{"compound": "(10-10)-oriented trigonal platinum diantimonide surface", "space_group": "P-3m1", "system": "6.9 Å thick layer", "method": "PET-OMAD-S (machine-learned potential)", "surface energy γ [J m⁻²]": 0.79}
{"compound": "thortveitite (Sc2Si2O7)", "space_group": "C2/m", "system": "(110) surface, 15.4 Å film", "method": "DFT-LDA", "remark": "doubtful: it includes the strain energy of another functional's geometry", "surface energy γ [J m⁻²]": 1.19}
{"compound": "HfTi2N3", "space_group": "P-3m1", "system": "(10-10) surface, 7.9 Å film", "method": "DFT-LDA", "remark": "doubtful: it includes the strain energy of another functional's geometry", "surface energy γ [J m⁻²]": 3.34}
{"compound": "(11-20)-oriented rhombohedral Ga2Al3As4Sb surface", "space_group": "R3m", "system": "8.2 Å thick layer", "method": "GGA-PBE", "surface energy γ [J m⁻²]": 0.56}